{"formula": "IrAl", "sg": "Pm-3m", "case": "interstitial oxygen, under 1 bar of O2, if no compound forms", "xc": "PBEsol on rescaled r²SCAN geometries", "remark": "not checked against measurements; the real crystal is probably full of vacancies, unlike this ideal one", "log10 of the oxygen solubility (atoms per host atom) at 100 °C": -16.0, "log10 of the oxygen solubility (atoms per host atom) at 400 °C": -10.7, "log10 of the oxygen solubility (atoms per host atom) at 800 °C": -8.2}
{"formula": "reaction Cu(hfac)(cod)* + H* → Cu(cod)* + Hhfac* on Al-terminated θ-CuAl2(001)", "case": "Hhfac: hexafluoroacetylacetone (enol), cod: 1,5-cyclooctadiene, hfac: hexafluoroacetylacetonate", "xc": "harmonic transition-state theory on optB88-vdW//rev-vdW-DF2", "remark": "the same calculation in rev-vdW-DF2 missed its lab check on barriers; a bond is so stretched that an adsorbate may be little more than its pieces; the barrier may be far too high, as the path may not begin at the reactant's lowest pose; only an estimate, as no saddle converged", "log₁₀(k1/s⁻¹), forward step, per site with θ = 1 for each adsorbed reactant, T = 200 °C": 2.7, "log₁₀(k1/s⁻¹), forward step, per site with θ = 1 for each adsorbed reactant, T = 300 °C": 4.4, "log₁₀(k1/s⁻¹), forward step, per site with θ = 1 for each adsorbed reactant, T = 400 °C": 5.6}
{"formula": "Pca2_1 ZrO2:(La,Ge) with 12.5% La and 6.25% Ge on the cation sublattice and 3.12% charge-compensating V_O on the O sublattice", "case": "stress-free, one quasi-random Zr26La4Ge2O62 cell, uniform polarization reversal with oxygen crossing the cation planes, through Pbcm", "xc": "r²SCAN+rVV10", "remark": "this method missed its lab check; the polar phase is strongly distorted; a more distorted form of the stress-free polar phase is lower; includes an atom's hop to another site; real films switch at far lower fields", "intrinsic coercive field from max. dE/dP along the path, forward switching [MV/cm]": 19.4, "ideal coercive field from the steepest point of the switching energy profile, backward [MV/cm]": 31.1}
{"formula": "tetragonal (P42/nmc) ZrO2 with Y on 12.5% of the cation sites and Ta on 12.5% of the cation sites", "case": "stress-free, one quasi-random Zr24Y4Ta4O64 cell", "xc": "r²SCAN+rVV10", "remark": "this method missed its lab check", "mean static dielectric constant at fixed strain": 35.6, "lowest principal static κ at fixed strain": 23.5, "intermediate principal component of the static permittivity tensor (clamped)": 41.3, "largest principal static relative permittivity ε^S": 42.1}